DFT results

When the reaction AlCl2* + F* → Al vacancy + AlFCl2(g) at a top Al atom (originally bonded to 6 F) on α-AlF₃(011̄2) at the hexacoordinated surface site (cell area 1.92 nm²) is calculated with HSE06-D3(BJ)//r2SCAN+rVV10 (remark: not checked against measurements; a state may be metastable), the desorption energy of the etch product is 4.55 eV.

We ran rev-vdW-DF2//r2SCAN+rVV10 on the reaction Ni(Me2amd)* + Cl* → NiCl(Me2amd)(g) (Me2amd = N,N'-dimethylacetamidinate) at the added Ni atom (originally bonded to 4 Cl) on (101̄4) surface of NiCl₂ with one extra NiCl₂ unit (cell area 1.44 nm²) (remark: not checked against measurements) and found that its desorption energy of the etch product is 1.90 eV.

We ran rev-vdW-DF2//r2SCAN+rVV10 on the reaction Al(OiPr)3* + 3 H* (on O) → Al vacancy holding 3 H + Al(OiPr)3(g) at a top Al atom (originally bonded to 3 O) on bare α-Al2O3(0001) (1.37 nm² cell) (remark: not checked against measurements) and found that its desorption energy of the etch product is 7.00 eV.

When the reaction Ga(acnac)3* → Ga vacancy + Ga(acnac)3(g) (acnac = 4-iminopent-2-en-2-olate) at a top Ga atom (originally bonded to 5 F) on GaF₃(011̄2) surface at its five-coordinated site (cell area 2.01 nm²) is calculated with HSE06-D3(BJ)//r2SCAN+rVV10 (remark: not checked against measurements; a state may be metastable), the desorption energy of the etch product is 3.95 eV.

When the reaction Pd(en)* + 2 Cl* → Pd vacancy + PdCl2(en)(g) (en = ethylenediamine) at a top Pd atom (originally bonded to 4 Cl) on α-PdCl2(110) (1.55 nm² cell) is calculated with RPBE//r2SCAN+rVV10 (remark: not checked against measurements), the desorption energy of the etch product is 0.78 eV.

When the reaction GaCl3(NMe3)* + 3 H* (on O) → Ga vacancy holding 3 H + GaCl3(NMe3)(g) at a top Ga atom (originally bonded to 3 O) on unmodified β-Ga₂O₃(010) surface (cell area 1.37 nm²) is calculated with r2SCAN+rVV10 (remark: not checked against measurements; a state may be metastable; the surface is metastable, as it has a lower form), the desorption energy of the etch product is 2.93 eV.

We ran rev-vdW-DF2//r2SCAN+rVV10 on the reaction Zn(TMEDA)* + 2 F* → ZnF2(TMEDA)(g) (TMEDA = tetramethylethylenediamine) at the added Zn atom (originally bonded to 5 F) on ZnF2(110) with one added ZnF2 unit (1.65 nm² cell) (remark: not checked against measurements) and found that its desorption energy of the etch product is 2.66 eV.

When the reaction Zr(CF3COO)2* + 2 F* → Zr vacancy + ZrF2(CF3COO)2(g) at a top Zr atom (originally bonded to 6 F; already out on the surface, 6.4 Å from its lattice site) on fluorinated monoclinic ZrO2(-111), with 18.0 F per nm² (in a rebuilt form of the surface, 1.33 nm² cell) is calculated with r2SCAN+rVV10 (remark: not checked against measurements; the surface has many rebuilt forms, and lower ones may exist; the surface is metastable, as it has a lower form), the desorption energy of the etch product is 3.70 eV.

We ran ωB97M-V//r2SCAN+rVV10 on the reaction Cu(py)* + Br* → Cu vacancy + CuBr(py)(g) (py = pyridine) at a top Cu atom (originally bonded to 3 Br) on (110) CuBr (cell area 1.78 nm²) (remark: not checked against measurements; the whole slab distorted, so it may not be the real surface) and found that its desorption energy of the etch product is 2.08 eV.

We ran r2SCAN+rVV10 on the reaction Y(acac)2* + F* → YF(acac)2(g) at the added Y atom (originally bonded to 6 F) on (010) surface of YF₃ with one extra YF₃ unit (cell area 1.66 nm²) (remark: not checked against measurements) and found that its desorption energy of the etch product is 2.73 eV.

When the reaction HfBr4* → HfBr4(g) at the added Hf atom (originally bonded to 6 F) on (100) surface of HfF₄ with one extra HfF₄ unit (cell area 1.52 nm²) is calculated with r2SCAN+rVV10 (remark: not checked against measurements; a state may be metastable), the desorption energy of the etch product is 1.46 eV.

We ran r2SCAN+rVV10 on the reaction Mg(NH2)* + F* → Mg vacancy + MgF(NH2)(g) at a top Mg atom (originally bonded to 5 F) on (110) MgF₂ (cell area 1.58 nm²) (remark: not checked against measurements; a state may be metastable) and found that its desorption energy of the etch product is 5.69 eV.

When the reaction NiH2* → Ni vacancy + NiH2(g) at a top Ni atom (originally bonded to 5 F) on NiF2(110) (1.20 nm² cell) is calculated with ωB97M-V//r2SCAN+rVV10 (remark: not checked against measurements; another spin state is close in energy), the desorption energy of the etch product is 4.82 eV.

When the reaction Zr(NMe2)* + 3 F* → Zr vacancy + ZrF3(NMe2)(g) at a top Zr atom (originally bonded to 6 F) on amorphous ZrF₄ (cell area 1.39 nm²) is calculated with rev-vdW-DF2//r2SCAN+rVV10 (remark: not checked against measurements; one site of one small amorphous model), the desorption energy of the etch product is 2.76 eV.